DFT results

| Compound | Case | Functional | Remark | Stable charge state at the VBM of amorphous HfO₂ [e] | Equilibrium defect charge in the n-type limit, E_F = E_C of amorphous HfO₂ [e] |
|---|---|---|---|---|---|
| N on O's site near the interface of amorphous HfO2 on amorphous SiO2 | 1.3 Å into the amorphous HfO2 from interface 1, at a site bonded to 3 Hf | hybrid DFT (HSE06) | one site in one model; shallow levels aren't counted; includes a wider rearrangement of the stack; a more oxidized form may be more stable | 5 | -1 |